DFT results

| formula | system | functional | shortest adsorbate-to-substrate O–Rh bond distance [Å] |
|---|---|---|---|
| Rh(C5H7O2)3 adsorbed on Al/Rh-terminated RhAl(110) | acac: acetylacetonate | rev-vdW-DF2 | 2.25 |